Computed values

La8RuAg2 (C2/m) | r2SCAN | energy of formation: -0.2 eV/atom